First-principles data

The reaction Si-H + H2O → Si-OH + H2 of one molecule with one Si-H bond in amorphous Si:H at 10 at.% H concentration (cell composition H12Si108) (at one 1.5 Å bond picked for a low transition state, with the attacked Si bonded to H at 1.50, Si at 2.32, Si at 2.37 and Si at 2.38 Å, and the leaving H to 1 Si, in the product) was studied in r2SCAN+rVV10 (remark: a learned potential made the glass), where its attacked-Si Bader charge equals 0.81 e and its Bader charge of the oxygen from the molecule equals -1.44 e.

The reaction Si-N + HCl → Si-Cl + H-N of one molecule with one Si-N bond in a-SiCN:H with 39 at.% H (modeled as Si36N22C28H54) (at one 1.77 Å bond picked as typical, with the attacked Si bonded to 3 N and 1 C, and the leaving N to 3 Si at angles of 118° and 122° to the bond, with the molecule beside it, before it reacts) was studied in r2SCAN+rVV10 (remark: the glass is a bond-switching model; the molecule is no longer intact at the start), where its attacked-Si Bader charge equals 2.99 e, its net Bader charge on the departing N equals -2.06 e, its Bader charge of the chlorine from the molecule equals -0.78 e and its net Bader charge on the transferring H equals 0.48 e.

The reaction Si-O + H2O → Si-OH + H-O of one molecule with one Si-O bond in densified vitreous SiO2 (at one 1.61 Å bond picked as typical, with the attacked Si bonded to 4 O, and the leaving O to 2 Si at an angle of 143° to the bond, in the product) was studied in r2SCAN+rVV10 (remark: the glass is a bond-switching model), where its attacked-Si Bader charge equals 3.26 e, its net Bader charge on the departing O equals -1.44 e, its Bader charge of the oxygen from the molecule equals -1.44 e and its net Bader charge on the transferring H equals 0.64 e.

The reaction Si-OH + HCl → Si-Cl + H2O of one molecule with one Si-OH bond in SiO2 (amorphous, Si:OH = 6:1, model formula Si36O75H6) (at one 1.62 Å bond picked for a low product, with the attacked Si bonded to 4 O, and the leaving O to 1 H and 1 Si at an angle of 124° to the bond, before the molecule comes) was studied in r2SCAN+rVV10 (remark: the glass is a bond-switching model), where its attacked-Si Bader charge equals 3.26 e and its net Bader charge on the departing O equals -1.48 e.

The reaction Si-O + HBr → Si-Br + H-O of one molecule with one Si-O bond in OSG network (SiCOH) of composition Si27C18O45H54 with 1.5 silicon atoms per CH3 group (at one 1.64 Å bond picked for a low product, with the attacked Si bonded to 3 O and 1 C, and the leaving O to 2 Si at an angle of 134° to the bond, with the molecule beside it, before it reacts) was studied in r2SCAN+rVV10 (remark: the glass is a bond-switching model), where its attacked-Si Bader charge equals 3.15 e, its net Bader charge on the departing O equals -1.63 e, its Bader charge of the bromine from the molecule equals -0.24 e and its net Bader charge on the transferring H equals 0.23 e.

Within r2SCAN+rVV10, the reaction Si-O + H2O → Si-OH + H-O of one molecule with one Si-O bond in a-ZrSiO4 (at one 1.58 Å bond picked as typical, with the attacked Si bonded to 4 O, and the leaving O to 1 Si and 1 Zr at an angle of 140° to the bond, at the transition state) (remark: a learned potential made the glass; other bonds change too; the attacked bond doesn't fully break) is found to have an attacked-Si Bader charge of 3.24 e, a net Bader charge on the departing O of -1.42 e, a Bader charge of the oxygen from the molecule of -1.41 e and a net Bader charge on the transferring H of 0.63 e.

The reaction Si-N + H2 → Si-H + H-N of one molecule with one Si-N bond in amorphous SiBCN containing 8 atomic percent hydrogen (modeled as Si28B24N54C8H10) (at one 1.77 Å bond picked as typical, with the attacked Si bonded to 4 N, and the leaving N to 1 B and 2 Si at angles of 110° and 130° to the bond, in the product) was studied in r2SCAN+rVV10 (remark: the glass is a bond-switching model; other bonds change too; the attacked bond doesn't fully break), where its attacked-Si Bader charge equals 3.05 e, its net Bader charge on the departing N equals -1.98 e, its Bader charge on the attacking H atom of the molecule equals -0.74 e and its net Bader charge on the transferring H equals 0.44 e.

Within r2SCAN+rVV10, the reaction Si-O + HCl → Si-Cl + H-O of one molecule with one Si-O bond in Si32C16O48H32 supercell representing OSG (SiCOH) with one CH2 bridge per three oxygen bridges (at one 1.62 Å bond picked as typical, with the attacked Si bonded to 4 O, and the leaving O to 2 Si at an angle of 144° to the bond, with the molecule beside it, before it reacts) (remark: the glass is a bond-switching model) is found to have an attacked-Si Bader charge of 3.27 e, a net Bader charge on the departing O of -1.64 e, a Bader charge of the chlorine from the molecule of -0.36 e and a net Bader charge on the transferring H of 0.36 e.

Within r2SCAN+rVV10, the reaction Si-O + H2O → Si-OH + H-O of one molecule with one Si-O bond in amorphous Si4O5N2 (at one 1.62 Å bond picked as typical, with the attacked Si bonded to 4 O, and the leaving O to 2 Si at an angle of 128° to the bond, with the molecule beside it, before it reacts) (remark: a learned potential made the glass) is found to have an attacked-Si Bader charge of 3.26 e, a net Bader charge on the departing O of -1.62 e, a Bader charge of the oxygen from the molecule of -1.30 e and a net Bader charge on the transferring H of 0.65 e.

Within r2SCAN+rVV10, the reaction Si-O + HF → Si-F + H-O of one molecule with one Si-O bond in borosilicate glass with an atomic ratio B:Si = 4:15 (modeled as Si30B8O72) (at one 1.63 Å bond picked as typical, with the attacked Si bonded to 4 O, and the leaving O to 2 Si at an angle of 126° to the bond, with the molecule beside it, before it reacts) (remark: the glass is a bond-switching model) is found to have an attacked-Si Bader charge of 3.26 e, a net Bader charge on the departing O of -1.63 e, a Bader charge of the fluorine from the molecule of -0.77 e and a net Bader charge on the transferring H of 0.74 e.

Within r2SCAN+rVV10, the reaction Si-O + HBr → Si-Br + H-O of one molecule with one Si-O bond in a-Si2N2O (at one 1.64 Å bond picked as typical, with the attacked Si bonded to 1 O and 3 N, and the leaving O to 2 Si at an angle of 126° to the bond, with the molecule beside it, before it reacts) (remark: a learned potential made the glass) is found to have an attacked-Si Bader charge of 3.12 e, a net Bader charge on the departing O of -1.64 e, a Bader charge of the bromine from the molecule of -0.14 e and a net Bader charge on the transferring H of 0.19 e.

Within r2SCAN+rVV10, the reaction Si-N + H2O → Si-OH + H-N of one molecule with one Si-N bond in amorphous SiOCN with 11% H (modelled as Si40O40N18C10H14) (at one 1.72 Å bond picked as typical, with the attacked Si bonded to 2 O and 2 N, and the leaving N to 3 Si at angles of 122° and 127° to the bond, before the molecule comes) (remark: the glass is a bond-switching model) is found to have an attacked-Si Bader charge of 3.18 e and a net Bader charge on the departing N of -2.30 e.

Within r2SCAN+rVV10, the reaction Si-O + HCl → Si-Cl + H-O of one molecule with one Si-O bond in Si36F8O68 model of FSG (SiOF) containing 7 atom % F (at one 1.62 Å bond picked for a low transition state, with the attacked Si bonded to 4 O, and the leaving O to 2 Si at an angle of 131° to the bond, in the product) (remark: the glass is a bond-switching model) is found to have an attacked-Si Bader charge of 3.20 e, a net Bader charge on the departing O of -1.49 e, a Bader charge of the chlorine from the molecule of -0.75 e and a net Bader charge on the transferring H of 0.68 e.

Within r2SCAN+rVV10, the reaction Si-O + HCl → Si-Cl + H-O of one molecule with one Si-O bond in hydrogen-free silicon oxycarbide glass with 9 atomic percent carbon (simulated as Si42C10O64) (at one 1.67 Å bond picked as typical, with the attacked Si bonded to 3 O and 1 C, and the leaving O to 2 Si at an angle of 131° to the bond, before the molecule comes) (remark: the glass is a bond-switching model) is found to have an attacked-Si Bader charge of 3.09 e and a net Bader charge on the departing O of -1.62 e.

Within r2SCAN+rVV10, the reaction Si-H + HF → Si-F + H2 of one molecule with one Si-H bond in a-SiC:H with 42 at.% H (modeled as Si40C44H60) (at one 1.49 Å bond picked for a low transition state, with the attacked Si bonded to H at 1.49, C at 1.85, C at 1.93 and C at 1.97 Å, and the leaving H to 1 Si, before the molecule comes) (remark: the glass is a bond-switching model) is found to have an attacked-Si Bader charge of 2.66 e and a net Bader charge on the departing H of -0.67 e.

Within r2SCAN+rVV10, the reaction Si-CH3 + NH3 → Si-NH2 + CH4 of one molecule with one Si-CH3 bond in carbon-doped oxide (SiCOH) with one CH3 for every three Si (amorphous Si30C10O55H30 model) (at one 1.83 Å bond picked for a low transition state, with the attacked Si bonded to 3 O and 1 C, and the leaving C to 3 H and 1 Si at angles of 110°, 111° and 112° to the bond, in the product) (remark: the glass is a bond-switching model) is found to have an attacked-Si Bader charge of 3.23 e and a Bader charge of the nitrogen from the molecule of -1.63 e.